DFT results

When Be-doped polar orthorhombic HfO2 (Pca2₁) with Be on 3.12% of cation sites and charge-compensating vacancies on 1.56% of O sites (epitaxial constraint: polar phase (111), biaxial strain -2%, orientation of lowest energy for this phase, 1 SQS, Hf31BeO63) is calculated with r²SCAN+rVV10 (remark: not checked against measurements), the shortest cell edge in the pseudocubic setting is 4.989 Å, the length of the middle pseudocubic axis is 4.993 Å and the pseudocubic long-axis length is 5.189 Å.
We ran r²SCAN+rVV10 on r²SCAN geometries on cleavage on the (110) plane of CoAl in Pm-3m (cut between atomic planes 1.99 Å apart, with Co and Al outermost on both sides) (remark: not checked against measurements; alternating moments, which are left out, would lower it) and found that its ideal work of separation W_sep to create two unrelaxed surfaces is 5.60 J/m2 and its maximum traction under rigid separation (estimated at the r2SCAN peak-traction opening) is 39.1 GPa.
When Mn substituting for Si at the coincidence interface of Si-terminated NiSi2(111) with O-terminated α-quartz SiO2(0001) (one solute atom per 0.88 nm², matched at 7:4 surface cells, rotated by 19.1°, SiO2 strained by 2.4% and 2.4%) is calculated with r2SCAN (remark: not checked against measurements; an idealized interface, with no sites tried inside the SiO2; the partner has distorted; the conductor would break within itself first; the bare oxygen-rich face may have a lower form), the free-surface segregation energy (substitutional, bulk NiSi2 reference, solute on the NiSi2 fracture face, negative = binding) is 0.01 eV.
When gaseous VCl3(OtBu) (name: (tert-butoxo)trichlorovanadium) is calculated with ωB97M-V//ωB97X-D3(BJ), the V 3d weight in the excess-electron MO of the relaxed anion is 72 %, the Cl 3p weight in the excess-electron MO of the relaxed anion is 17 %, the O 2p weight in the excess-electron MO of the relaxed anion is 7 %, the excess-electron MO fraction outside the free atoms' occupied AO shells (optimized anion) is 4 % and the RMS orbital radius of the additional electron in the relaxed negative ion is 1.4 Å.
When CO2* → CO* + O* on θ-CuAl2(101) (Al/Cu-terminated) is calculated with RPBE//rev-vdW-DF2 (remark: the surface itself rearranges), the activation energy from the adsorbed reactant is 0.43 eV and the transition-state energy relative to the gas-phase reactant is 0.51 eV.
When an In atom (bonded to 5 O; 2.66 Å from the defect) at interstitial H (charge +1; as a hydroxyl; nearest metals Zn at 2.5 Å, In at 2.6 Å, In at 2.7 Å, In at 3.1 Å and Zn at 3.1 Å) in amorphous InZnO_x (In/Zn = 2/1) is calculated with LAK on r²SCAN geometries (remark: such values missed their lab check, which had only other elements; a learned potential made the glass; includes a lasting rearrangement of the glass), the ¹¹⁵In C_Q is 210 MHz.
We ran RPBE on Rh_5 cluster on the clean IrO2(110) surface (adsorption only, no surface reaction) (remark: the same calculation in r2SCAN+rVV10 missed its lab check; the thin slab distorts) and found that its ΔE(upright or heaped − flat-lying) is -0.98 eV.
When Tc on Zr's site in monoclinic ZrO2 in P21/c (charge +2, spin 1/2, about C1 symmetry, nucleus: Tc with 7 O at 1.81 to 2.34 Å, part of the defect and with the most spin) is calculated with PBEsol on HSE06 geometries (remark: not checked against measurements), the quadrupole coupling constant C_Q of ⁹⁹Tc is 59.3 MHz.
We ran HSE06 on the (Ge(Si)–N(i)) defect complex in Si (M_tot = 1 μ_B at q = 0, M_tot = 0 μ_B at q = -1, metastable state at q = 0) (remark: other motions may carry the capture; such barriers missed their lab check, and real ones can be far lower) and found that its Marcus hole-capture barrier, q = -1 is 0.07 eV.
We ran PBEsol on HSE06 geometries on the point defect S(O) in monoclinic Ga2O3 (charge +1, spin 1/2, on the O site with 3 Ga at a mean 1.91 Å, about C1 symmetry, nucleus: Ga with 3 O at 1.80 to 1.83 Å and 1 S at 2.22 Å, 2.22 Å from the atom with the most spin) (remark: this charge is never the stable one) and found that its ⁶⁹Ga quadrupole coupling constant is 27.3 MHz and its spin-up minus spin-down electron count in the atom's Voronoi cell is 0.001 electrons.
When the point defect Cu(i) in triclinic ordered GeSe0.25S0.75 in P-1 (ordered alloy) is calculated with r²SCAN+rVV10, the d_NN(Cu–S) at q = +1 is 2.29 Å and the d_NN(Cu–S) at q = -1 is 2.28 Å.
When Y/P co-substituted Pca2₁ Hf0.5Zr0.5O2 (Y on 3.12% of cation sites, P on 3.12% of cation sites) (unstressed, one Hf15Zr15YPO64 SQS, +P to −P along the lowest unconstrained path located, 32 f.u. switched) is calculated with HSE06 on r²SCAN+rVV10 geometries, the computed bandgap energy (at the transition state) is 5.44 eV.
We ran HSE06 ΔSCF on r²SCAN+rVV10 geometries on an N atom (in C4H13N2OSn; bonded to 2 C and Sn) of the adsorbed product of the step O-Sn(NMe2)3* + H2O → O-Sn(NMe2)2(OH)* + HNMe2 (earlier: Sn(NMe2)4 binds at O-H and loses NMe2 as HNMe2) on (0001) face of wurtzite-structure ZnO after hydroxylation, carrying 5.6 OH bridges per nm² (coverage = 0.92/nm2) (remark: its lab check passed, but had no case like this; the slab has an unscreened polarization field; the slab's own field lowers the top's lines by roughly 0.2 eV against the substrate's; the product may have lower forms) and found that its N 1s core ionization energy (relative to the vacuum level of the surface with no adsorbate, calibrated using one experimental peak) is 401.13 eV.
When the band of the O-H stretch of hydrogen-bonded OH bonded to three Al (the lower in wavenumber of 2 such; one mode per cell) at the reacting site after the step O-H* + HfCl4 → O-HfCl3* + HCl on (1-102)-oriented α-Al2O3 with a hydroxylated surface (4.1 terminal and 4.1 bridging OH sites/nm²) (slab model with a cell area of 1.2 nm²) is calculated with PBEsol (remark: such values missed their lab check in r2SCAN+rVV10; the product may have lower forms), the ω_harm is 2096 1/cm.
We ran PBE0-D3(BJ)//ωB97X-D3(BJ) on the gas-phase dissociative electron attachment e⁻ + Mg(SiMe3)Cl → MgCl⁻ + SiMe3 (remark: not checked against measurements) and found that its 0 K thermochemical limit for the reaction is 0.81 eV.
When the band of the Hf-N stretch of N bonded to two C and Hf (mixed with the rock of CH3 bonded to C; the higher in wavenumber of 2 such; one mode per cell) at the reacting site before the step O-H* + (O)2Hf(NEtMe)2* → (O)3Hf(NEtMe)* + HNEtMe (earlier: Hf(NEtMe)4 binds at O-H and loses NEtMe as HNEtMe, then the grafted group loses NEtMe as HNEtMe to another O-H) on amorphous SiO2 with 4.1 OH per nm² (1.5 nm² cell) is calculated with rev-vdW-DF2 (remark: one small patch, and a learned potential made the glass), the average bond length for the stretching mode is 1.995 Å.
When the point defect C(i) in zinc-blende BP (neutral defects at 1e20 cm⁻³) is calculated with PBEsol (partly with r²SCAN force constants) + T-matrix and Boltzmann transport (remark: the same calculation in r2SCAN missed its lab check; from a small supercell, whose images affect the defect strongly; the force constants are rough), the phononic thermal conductivity k_ph at 200 K is 166 W/m·K, the phononic thermal conductivity k_ph at 400 K is 92.2 W/m·K and the phononic thermal conductivity k_ph at 600 K is 68.9 W/m·K.
We ran transition-state theory on r²SCAN+rVV10 on a single Mn atom adsorbed on Mo(211) (remark: this method missed its lab check on barriers; the slab's magnetism may be an artefact) and found that its jump rate per path along the easiest diffusion direction at 25 °C is 7.6e+06 s⁻¹, its jump rate per path along the easiest diffusion direction at 100 °C is 1e+08 s⁻¹, its jump rate per path along the easiest diffusion direction at 250 °C is 1.9e+09 s⁻¹ and its jump rate per path along the easiest diffusion direction at 400 °C is 9.5e+09 s⁻¹.
When the etch step (*N)2SiF2 + HF(g) + H2O(g) → (*N)SiF3 + *NH + H2O(g) (HF breaking the Si-N back bond, with H2O as the proton's relay; once the site has reacted with 1 HF) on β-Si3N4(10-10) with NH2 and NH coverages of 4.5 and 4.5 nm⁻² (lateral cell size: 1.32 nm²) is calculated with HSE06-D3(BJ)//r²SCAN+rVV10 (remark: not checked against measurements), the pre-reaction coadsorption energy of the two molecules (negative values indicate binding) is -1.43 eV, the net energy change from isolated reactants to isolated products is -1.07 eV, the ΔE_rxn from isolated reactants to adsorbed products (before desorption) is -1.66 eV and the energy required to desorb the volatile reaction product is 0.58 eV.
When the gas-phase dissociative ionization e⁻ + Pd(OH)(dmap) → Pd(dmap)⁺ + OH + 2 e⁻ (dmap: 1-dimethylamino-2-propoxo) is calculated with r²SCAN-D4//ωB97X-D3(BJ) (remark: not checked against measurements), the 0 K thermochemical limit for the reaction is 9.64 eV.
We ran RPBE//rev-vdW-DF2 on the decomposition of Al(CH3)2* to Al(CH3)* + CH3* on the (110) face of RhAl terminated by both aluminum and rhodium and carrying 9.9 Al adatoms per square nanometer (periodic surface cell of 1.01 square nanometres) (remark: this method puts whole depositions too far uphill) and found that its reaction energy E_rxn, non-interacting separate adsorbates is -1.20 eV.
When the (As(N)–Fe(Ga)) defect complex in GaN (charge +1, spin 2, about C3v symmetry, nucleus: N with 1 Fe at 1.91 Å and 3 Ga at 1.95 to 1.98 Å, 1.91 Å from the atom with the most spin, mean of 3 alike) is calculated with r²SCAN on HSE06 geometries (remark: may be spin-contaminated; in a test radical the isotropic part was over 25% off the all-electron value), the ¹⁴N Fermi contact hyperfine constant is 5.16 MHz and the dipolar hyperfine coupling T of ¹⁴N (A∥ = A_iso + 2T) is 0.83 MHz.
We ran r²SCAN molecular dynamics on the recoil ejection of Hf from the surface of amorphous HfO2 with 6.7 OH per nm², then with OH replaced by Cl at 3.3 per nm² (kick along the outward normal to the Hf atom, which has 5 Hf-O and 2 Hf-Cl bonds to the surface and lies 3.39 Å below the highest atom, 1.19 nm² cell at 0 K, one trajectory after a recoil of 15.57 eV, the departing fragment being the kicked atoms with any ligands that hung on them, less any that have broken away) (remark: may be off, as the trajectory didn't conserve energy well; a learned potential made the glass) and found that its sphere-integrated spin magnetization of the escaping fragment at 494.31 fs is 0.00 μB and its sphere-integrated spin magnetization of the escaping fragment at 556.88 fs is 0.00 μB.
We ran r2SCAN on the (Be(Al)–Li(Al)) defect complex in AlN (lowest-energy configuration for each charge state) (remark: the spin is unsure; not checked against measurements) and found that its minimum principal component of the elastic dipole tensor for q = 0 (positive = expansive) is -1.7 eV, its P_2 (q = 0), elastic dipole tensor eigenvalue with P_1 ≤ P_2 ≤ P_3 (positive for expansion) is -0.4 eV and its maximum eigenvalue of the elastic dipole tensor P_ij for q = 0 (positive = expansive) is 1.4 eV.